DFT results

RhSnZn (#216), zinc-site aluminum, 1 in every 8 substituted / PBEsol / average DOS within approximately ±0.4 eV of the Fermi level 0.461 states/eV per atom
PSi (#160), free-standing 2D crystal, 2-layer slab / r2SCAN+D3(BJ) / cleavage energy 0.32 J/m2
Ca2VO4 (Pbam), (010) surface, 4.6 Å film / LDA+U / largest local magnetic moment (spin contribution) 1.036 μ_B
AgPd5(010) surface (#65), 11.7 Å thick film / PBEsol / calculated band gap Eg 0.00 eV
SrMgSi4 (P6/mmm) / r²SCAN / lattice parameter a 4.488 Å / unit-cell edge length c 6.719 Å / D_calc 3.178 g cm⁻³ / mean distance to the closest neighbouring atom 2.666 Å / average distance from Si to its 7 nearest neighbors 2.687 Å
ordered Cs0.5Na0.5CdSb (#12) / PBEsol / average DOS within approximately ±0.4 eV of the Fermi level 0.135 states/eV per atom
CaInCl3 (Cmcm), neutral H interstitial, 30-atom cell, from the pure elements / MACE-MPA-0 (machine-learned potential) (remark: doubtful: it includes the strain energy of another functional's geometry) / formation enthalpy 1.09 eV
HfIn2(001) surface (#141), 20.1 Å thick film / PBEsol / average DOS within approximately ±0.2 eV of the Fermi level 0.371 states/eV per atom
ordered In0.4Al0.6P0.6As0.4(010) surface (#8), 8.1 Å thick film / PBEsol / calculated band gap Eg 1.20 eV
CoPt3 (#47) / optB88-vdW (remark: doubtful: it includes the strain energy of another functional's geometry) / ΔHf -0.03 eV/atom
O8PbZr3 (#121), neutral missing oxygen atom (4-fold site), 24-atom host supercell, chemical potentials taken from the elemental phases / SevenNet-0+D3(BJ) (machine-learned potential) / formation enthalpy 1.38 eV
V3W (#225) / r2SCAN+SOC / average DOS within approximately ±0.2 eV of the Fermi level 1.367 states/eV per atom / avg. Fermi velocity vF 4.245 10⁵ m/s
O6Ta2Zn (#44), oxygen-site nitrogen (site 2 of 3), 1 in every 24 substituted / r2SCAN+D3(BJ)-ATM / calculated largest Eg near the Fermi energy 1.606 eV / calculated E_LUMO − E_HOMO 0.945 eV [lab value: undoped O6Ta2Zn (Pbcn): band gap 4.36 eV]
Fe2Ni7 (P-31m) / HSE06 / largest local magnetic moment (spin contribution) 3.286 μ_B
TiAl2 (Cmmm), Cu substituting for Al (site 3 of 3), 1 in 24 / r²SCAN / lattice parameter a 3.907 Å / unit cell dimension b 12.01 Å / unit-cell edge length c 3.991 Å / average distance from the dopant site to its 12 nearest neighbors 2.789 Å / change in average atomic volume -0.665 %
Co2Mn(010) surface (#63), 19.0 Å thick film / r²SCAN / average DOS within approximately ±0.2 eV of the Fermi level 0.992 states/eV per atom / spin polarization around the Fermi energy -52.84 % / largest local magnetic moment (spin contribution) 3.278 μ_B
Sb2SeTe2 (P-1), sheet, 1 layer / r2SCAN+D3(BJ) / ionisation energy 5.20 eV
Mn2Rh3Sb(10-10) surface (#164), 7.5 Å thick film / HSE06 / average DOS within approximately ±0.2 eV of the Fermi level 0.408 states/eV per atom / spin polarization around the Fermi energy -23.23 % / largest local magnetic moment (spin contribution) 4.418 μ_B
Na5HCl4 (I4/mmm), (100) surface, 5.9 Å film / HSE06 / conduction band minimum below the vacuum level 1.59 eV
H5MgRb3 (#140), magnesium-site gold, 1 in every 4 substituted / SevenNet-l3i5+D3(BJ) (machine-learned potential) / ΔE_sub 0.74 eV
Hf2Ir2CoNiGa2 (P-4m2) / PBEsol / lattice parameter a 4.351 Å / unit-cell edge length c 6.155 Å / D_calc 14.23 g cm⁻³ / mean distance to the closest neighbouring atom 2.663 Å / average distance from Ga to its 8 nearest neighbors 2.665 Å
FeNi6 (#148) / SevenNet-0 (machine-learned potential) / cell volume per atom 10.8 Å3/atom
MgLa2Co2 (Immm) / HSE06 / average DOS within approximately ±0.2 eV of the Fermi level 0.372 states/eV per atom
Cr6MgP4 (#187), neutral magnesium on the chromium site (11-fold site), 33-atom host supercell, chemical potentials taken from the elemental phases / HSE06 (remark: doubtful: it includes the strain energy of another functional's geometry) / formation enthalpy 0.06 eV